First-principles data

compound  space group  case  functional  remark  result
NiRhCo8Pt  Cm, monoclinic  -  HSE  doubtful: the run may have ended in a false, metastable or unconverged electronic or spin state  density of states within about 0.4 eV of the Fermi level 0.335 states/eV per atom; spin polarisation near the Fermi level -35.76 %; largest spin moment on one atom 2.252 μB
B5PAs3Sb  R3m  (11-20) surface, 6.8 Å film  DFT-LDA  -  ionization potential 5.37 eV
Hf3Zr7Ga3Sb3  P-62m, hexagonal  point defect Ga_Hf^0, supercell of 32 atoms  HSEsol  -  density of states within about 0.4 eV of the Fermi level 0.480 states/eV per atom
(001)-oriented scheelite-type lithium scandium tetrafluoride surface  -  5.0 Å thick layer  HSE12s  -  calculated band gap 9.90 eV
Sr2SnSb2  P4/mbm  neutral H interstitial, 30-atom cell, from the pure elements  PET-OMat-S (machine-learned potential)  -  formation energy 0.17 eV
Ba2PtPdGa6  R-3m, rhombohedral  point defect V_Pd^0, supercell of 40 atoms  r²SCAN  -  mean outward shift of the defect site's first shell of neighbours -0.214 Å; largest shift of a host atom 0.218 Å
SnSi8C  Cm, monoclinic  -  r2SCAN+SOC  -  calculated band gap 0.00 eV
RhPtCu2  R3m, rhombohedral  -  GGA-PBEsol  -  elastic Debye temperature 356.5 K
Ta4WRu3  I4/mmm, tetragonal  point defect Nb_Ta, site fraction 1/16  r2SCAN+D3(BJ)-ATM  -  density of states within about 0.4 eV of the Fermi level 0.808 states/eV per atom
Li4SO  P4/mmm, tetragonal  -  GGA-PBEsol  -  density 1.839 g/cm³; mean distance to the nearest neighbour 2.172 Å; mean distance from S to its 8 nearest neighbours 2.333 Å; mean distance from O to its 8 nearest neighbours 2.140 Å
ordered Ge0.7Si0.3  Cm, monoclinic  point defect B_Si (site 1 of 3), site fraction 1/9  r²SCAN  -  lattice constant a 13.02 Å; lattice constant b 3.909 Å; lattice constant c 9.600 Å; mean distance from the doped site to its 4 nearest neighbours 2.129 Å; change in volume per atom -2.792 %
ordered W0.875Mo0.125  Im-3m, cubic  point defect V_Mo^0, 32-atom simulation cell, W-rich chemical potentials  SevenNet-0 (machine-learned potential)  -  formation energy 2.93 eV
Ta2WMo2  Fmm2, orthorhombic  point defect V_Mo^0 (8-fold site), 35-atom supercell, elemental reference states  r2SCAN+SOC  doubtful: it includes the strain energy of another functional's geometry  formation energy 4.12 eV
RbLi2YCl6  R-3, rhombohedral  point defect Li_i^0, supercell of 40 atoms  vdW-DF-cx  doubtful: the moment doesn't fit the electron count, so bands are partly filled on this k-mesh  net spin moment of the cell 0.895 μB; largest spin moment on one atom 0.173 μB
(010)-oriented K4ThO4 surface  C2/m, monoclinic  5.6 Å thick layer  r2SCAN+D3(BJ)  -  electron affinity 1.37 eV
NiPdAuZn  Pmmm, orthorhombic  -  GGA-PBEsol  -  bulk modulus 178 GPa
Cu2CrS4  P-42m  -  HSE  -  calculated smallest direct gap 1.293 eV
Cs2IrCl4Br2  I4/mmm, tetragonal  -  MACE-MPA-0 (machine-learned potential)  -  volume 34.9 Å³ per atom
(110)-oriented CaLaS2 surface  P4/mmm, tetragonal  8.6 Å thick layer  r2SCAN+SOC  doubtful  work function 1.92 eV
(11-20)-oriented HfTiNbN3 surface  P3m1, trigonal  9.3 Å thick layer  GGA-PBEsol  -  work function 3.28 eV
AlB3N2P2  Cm, monoclinic  sheet, 2-layer  HSE06+D3  -  calculated smallest direct gap 3.107 eV
Pt3In2  P6_3/mmc, hexagonal  point defect Lu_In (site 1 of 3), site fraction 1/16  GGA-PBEsol  -  density of states within about 0.4 eV of the Fermi level 0.217 states/eV per atom
TiRhZn  P-3m1, trigonal  -  GGA-PBEsol  -  lowest optical phonon at the zone centre (negative if imaginary) 104.9 cm⁻¹
(311)-oriented L12 Ag3In surface  -  5.0 Å thick layer  GGA-PBEsol  -  work function 4.35 eV